Simulation summary

crystal  space group  method  result
BaNiIrP2 (barium nickel iridium phosphide)  I-4m2, no. 119  r2SCAN  P 3p PDOS per atom integrated over occupied states 3.9; P 3p-band center vs. EF (occupied states) -4.59 eV
AgPdTe3 (silver palladium telluride)  P-1, no. 2  r2SCAN+rVV10  Te 5p PDOS per atom integrated over occupied states 4.2; Te 5p-band center vs. EF (occupied states) -3.19 eV
Ti3Cu2In2  Cmmm  r2SCAN  In 5p PDOS per atom integrated over occupied states 2.6; In 5p-band center vs. EF (occupied states) -3.04 eV
Hf3Nb3Ru10B4 (hafnium niobium ruthenium boride)  Amm2, no. 38  r2SCAN  B 2p PDOS per atom integrated over occupied states 2.4; B 2p-band center vs. EF (occupied states) -4.30 eV
RbMnP  P4/nmm  r2SCAN+rVV10  Rb 4p PDOS per atom integrated over occupied states 6.0; centroid of the occupied Rb 4p PDOS (E_VBM = 0) -12.51 eV; Mn 3d PDOS per atom integrated over occupied states 5.5; centroid of the occupied Mn 3d PDOS (E_VBM = 0) -2.86 eV; P 3p PDOS per atom integrated over occupied states 4.6; centroid of the occupied P 3p PDOS (E_VBM = 0) -2.46 eV
CdIr2F12 (cadmium iridium fluoride)  C2/c, no. 15  r2SCAN  Cd 4d PDOS per atom integrated over occupied states 10; centroid of the occupied Cd 4d PDOS (E_VBM = 0) -6.89 eV; Ir 5d PDOS per atom integrated over occupied states 6.0; centroid of the occupied Ir 5d PDOS (E_VBM = 0) -4.66 eV; F 2p PDOS per atom integrated over occupied states 5.5; centroid of the occupied F 2p PDOS (E_VBM = 0) -4.25 eV
Mg-Rh-Ga compound Mg6Rh5Ga  Immm, no. 71  r2SCAN  Rh 4d PDOS per atom integrated over occupied states 8.9; Rh 4d-band center vs. EF (occupied states) -1.98 eV; Ga 4s PDOS per atom integrated over occupied states 1.5; Ga 4s-band center vs. EF (occupied states) -6.84 eV; Ga 4p PDOS per atom integrated over occupied states 2.9; Ga 4p-band center vs. EF (occupied states) -3.10 eV
Ta2CoNiIr2Zn2  P-4m2, no. 115  r2SCAN  Ir 5d PDOS per atom integrated over occupied states 8.1; Ir 5d-band center vs. EF (occupied states) -3.69 eV; Zn 3d PDOS per atom integrated over occupied states 9.9; Zn 3d-band center vs. EF (occupied states) -7.51 eV
Li3W(PO4)2  C2/m, no. 12  r2SCAN+U  W 5d PDOS per atom integrated over occupied states 4.0; centroid of the occupied W 5d PDOS (E_VBM = 0) -2.51 eV; P 3p PDOS per atom integrated over occupied states 1.1; centroid of the occupied P 3p PDOS (E_VBM = 0) -6.76 eV; O 2p PDOS per atom integrated over occupied states 5.1; centroid of the occupied O 2p PDOS (E_VBM = 0) -4.49 eV
Sc-Zr-Al compound ScZr3Al8  P3m1, no. 156  r2SCAN  Sc 3d PDOS per atom integrated over occupied states 1.9; Sc 3d-band center vs. EF (occupied states) -1.49 eV; Zr 4d PDOS per atom integrated over occupied states 3.2; Zr 4d-band center vs. EF (occupied states) -1.68 eV; Al 3p PDOS per atom integrated over occupied states 2.3; Al 3p-band center vs. EF (occupied states) -3.60 eV
CoPtCl6 (cobalt platinum chloride)  C2/c, no. 15  r2SCAN+U+rVV10  Co 3d PDOS per atom integrated over occupied states 7.2; centroid of the occupied Co 3d PDOS (E_VBM = 0) -2.87 eV; Pt 5d PDOS per atom integrated over occupied states 8.0; centroid of the occupied Pt 5d PDOS (E_VBM = 0) -3.60 eV; Cl 3p PDOS per atom integrated over occupied states 5.4; centroid of the occupied Cl 3p PDOS (E_VBM = 0) -2.26 eV
VAsO2Cl  P21/m, no. 11  r2SCAN+U  O 2p PDOS per atom integrated over occupied states 4.8; centroid of the occupied O 2p PDOS (E_VBM = 0) -4.77 eV; Cl 3p PDOS per atom integrated over occupied states 5.5; centroid of the occupied Cl 3p PDOS (E_VBM = 0) -4.34 eV
Ba-Ag-Au compound Ba4Ag2Au  C2/m, no. 12  r2SCAN  Ba 5p PDOS per atom integrated over occupied states 6.0; Ba 5p-band center vs. EF (occupied states) -14.55 eV; Ag 4d PDOS per atom integrated over occupied states 9.9; Ag 4d-band center vs. EF (occupied states) -4.93 eV; Au 5d PDOS per atom integrated over occupied states 9.8; Au 5d-band center vs. EF (occupied states) -4.83 eV
Mn-Fe compound MnFe  P4/nmm, no. 129  r2SCAN  Mn 3d PDOS per atom integrated over occupied states 5.7; Mn 3d-band center vs. EF (occupied states) -2.50 eV; Fe 3d PDOS per atom integrated over occupied states 6.7; Fe 3d-band center vs. EF (occupied states) -2.72 eV
La-Mg-Pd compound LaMgPd2  Pmmn, no. 59  r2SCAN  La 5d PDOS per atom integrated over occupied states 2.1; La 5d-band center vs. EF (occupied states) -2.29 eV; La 4f PDOS per atom integrated over occupied states 0.2; La 4f-band center vs. EF (occupied states) -2.29 eV; Pd 4d PDOS per atom integrated over occupied states 9.4; Pd 4d-band center vs. EF (occupied states) -3.13 eV
Bi14O20(SO4)  Cm  r2SCAN  Bi 6s PDOS per atom integrated over occupied states 1.7; centroid of the occupied Bi 6s PDOS (E_VBM = 0) -7.94 eV; Bi 6p PDOS per atom integrated over occupied states 1.4; centroid of the occupied Bi 6p PDOS (E_VBM = 0) -3.16 eV; S 3p PDOS per atom integrated over occupied states 1.2; centroid of the occupied S 3p PDOS (E_VBM = 0) -6.34 eV